Calculated properties

1. Ga₅Ir₄Ni (P4/mmm): DFT (r2SCAN) Ni 3d orbital occupancy per atom 8.9, centroid of the occupied Ni 3d PDOS (EF = 0) -2.18 eV, Ir 5d orbital occupancy per atom 8.1, centroid of the occupied Ir 5d PDOS (EF = 0) -3.63 eV, Ga 4s orbital occupancy per atom 1.0, centroid of the occupied Ga 4s PDOS (EF = 0) -8.58 eV
2. Rh₂Cr (P6₃/mmc): DFT (r2SCAN) nearest-neighbour Cr–Rh distance 2.57 angstrom
3. Sc5TeSe5 (C2/m): DFT (r2SCAN) average partial charge on scandium by Bader partitioning 1.66 e, average partial charge on tellurium by Bader partitioning -1.41 e, average partial charge on selenium by Bader partitioning -1.37 e
4. Cs2NaZrCl6 (Fm-3m): r²SCAN+rVV10 shifted to the HSE06 gap static index of refraction (electronic only) 1.79, high-frequency dielectric constant ε∞ 3.20, refractive index at a wavelength of 589 nm 1.62, direct optical absorption onset E_onset at 1 μm⁻¹ 1.66 eV, calculated absorption onset energy minus bandgap 0.20 eV, direct optical absorption onset E_onset at 10 μm⁻¹ 1.66 eV
5. HfNbInC (P-3m1): DFT (r2SCAN) nearest-neighbour Nb–C distance 2.21 angstrom, nearest-neighbour Hf–C distance 2.25 angstrom, nearest-neighbour Nb–In distance 3.05 angstrom
6. CuMnSe2 (P-4m2): DFT (r2SCAN) mean Cu Bader volume 14.7 Å^3, mean Mn Bader volume 14.5 Å^3, mean Se Bader volume 29.8 Å^3
7. SrPt2 (Fd-3m): DFT (r2SCAN) heat of formation -0.95 eV per atom
8. TaAg₃Ca₂O₆ (C2/m): DFT (r2SCAN) Ag 4d orbital occupancy per atom 9.7, occupied Ag 4d band centre relative to the VBM -2.65 eV, Ta 5d orbital occupancy per atom 2.3, occupied Ta 5d band centre relative to the VBM -4.15 eV, O 2p orbital occupancy per atom 5.1, occupied O 2p band centre relative to the VBM -2.76 eV
9. Mn₂Tl₃Cl₇ (I4/mmm): r²SCAN+U+rVV10 Vzz at the Mn nucleus -0.79 ×10²¹ V/m², asymmetry parameter η of the Mn EFG tensor 0.00, magnitude of the Mn quadrupole coupling constant 6.27 MHz, position of the highest-frequency peak in the manganese NQR spectrum 1.88 MHz
10. In₂Pd₃Mn (Cmmm): DFT (r2SCAN) largest on-site spin moment (sphere-integrated) 4.23 Bohr magnetons
11. FeK₃Se₃ (P2₁/c): r²SCAN+rVV10 largest on-site spin moment (sphere-integrated) 3.53 Bohr magnetons, total energy of the lowest non-AM ordering minus that of the lowest AM ordering -212 meV per magnetic atom
12. ZnRu₂Nb (P4/mmm): DFT (r2SCAN) product of resistivity and electron mean free path along the least favourable axis 21.1 ×10⁻¹⁶ Ω m²
13. InZnZr₃ (P2₁/m): DFT (r2SCAN) 4d-projected local density of states at the Fermi level per eV per zirconium atom 0.78, 3d-projected local density of states at the Fermi level per eV per zinc atom 0.012, 5s-projected local density of states at the Fermi level per eV per indium atom 0.025, 5p-projected local density of states at the Fermi level per eV per indium atom 0.19
14. Ba2Pd6ZnAs (C2/m): DFT (r2SCAN) 5d-projected local density of states at the Fermi level per eV per barium atom 0.18, 4d-projected local density of states at the Fermi level per eV per palladium atom 0.29, 3d-projected local density of states at the Fermi level per eV per zinc atom 0.013, 4s-projected local density of states at the Fermi level per eV per arsenic atom 0.021, 4p-projected local density of states at the Fermi level per eV per arsenic atom 0.92
15. Ba₄LiSb₃O₁₂ (Im3̄m): DFT (r2SCAN) bandgap pressure coefficient αP 50.5 meV/GPa, calculated V(dE_g/dV) -5.99 eV, inverse volume compressibility 119 GPa
16. C₁₄H₂₀CaO₂ (Fdd2): r²SCAN+rVV10 magnitude of the O quadrupole coupling constant 11.7 MHz, position of the highest-frequency peak in the oxygen NQR spectrum 3.19 MHz
17. LiSeBr₄ (P1̄): r²SCAN+rVV10 in-plane effective electron mass m*e,∥ 0.37 m0, me* (DOS) 1.9 m0, effective density of states for electrons at T = 300 K 6.4e+19 cm^-3, energy distance to the next-lowest conduction band with the same spin orientation 1.74 eV, hole eff. mass 0.47 m0, hole mass mh along the layers 0.34 m0
18. HfY₂Na₂S₆ (C2/m): r²SCAN shifted to the HSE06 gap refractive index along c* at a wavelength of 589 nm 2.27, a-axis refractive index at 589 nm 2.47, nb(589 nm) 2.49
19. Bi₃Te₄ (C2/m): r²SCAN+rVV10 heat of formation -0.15 eV per atom
20. C₂₄H₂₂O₄ (P1̄): r²SCAN+rVV10 VB1–VB2 splitting 0.07 eV
21. GdCmZr₂O₇ (Imma): DFT (r2SCAN) calculated band-gap energy 2.91 eV
22. Hf₄N₃ (C2/m): DFT (r2SCAN) (remark: metallic, and in good metals electrons carry most of the heat) ratio of bulk modulus to shear modulus 1.67, longitudinal sound velocity 5.55 km/s, transverse wave speed cT 3.20 km/s, Debye velocity 3.55 km/s, Debye temperature 447 K, κ_min 1.2 W/(m·K)
23. MoHf₂Si₂ (P4/mbm): DFT (r2SCAN) volume 16.6 Å³/atom
24. KRb₂HTe (P4/mmm): hybrid DFT (HSE06) calculated band-gap energy 3.26 eV
25. RuMo (C2/m): DFT (r2SCAN) product of resistivity and electron mean free path along the least favourable axis 12.3 ×10⁻¹⁶ Ω m²
26. ν-DyBO₃: DFT (r2SCAN) elastic stiffness C45 0.2 GPa, elastic stiffness C46 -9.9 GPa, elastic stiffness C56 -10.1 GPa
27. Ga₂InIr₂ (P4/mbm): DFT (r2SCAN) reflectance dip wavelength 630 nm, reflectance at the dip 53 %
28. VMo4Rh5 (Pmmm): DFT (r2SCAN) elastic stiffness C44 165 GPa, elastic stiffness C55 61.0 GPa, elastic stiffness C66 179 GPa
29. CaIr2Zn4 (I4/mmm): DFT (r2SCAN) product of resistivity and electron mean free path along the least favourable axis 14.2 ×10⁻¹⁶ Ω m²
30. CuIrMg₂ (P4/mmm): DFT (r2SCAN) σ_abs/V for a small spherical nanoparticle in water at λ = 400–700 nm 20 μm²/μm³, σ_abs/V for a small spherical nanoparticle in water at λ = 700–1350 nm 3.6 μm²/μm³
31. Cr₂ScNa₃Te₆ (C2/m): r²SCAN+rVV10 net magnetization 0.00 μ_B/atom
32. Ag₉Mg₃La₂ (C222): DFT (r2SCAN) volume 20.6 Å³/atom